{"compound": "N2SiSnTi4", "space_group": "P-6m2", "method": "r²SCAN+SOC", "computed band gap [eV]": 0.0}
{"compound": "NbMoC2", "space_group": "P-6", "method": "OFR2", "remark": "doubtful: it includes the strain energy of another functional's geometry", "formation energy [eV per atom]": -0.3}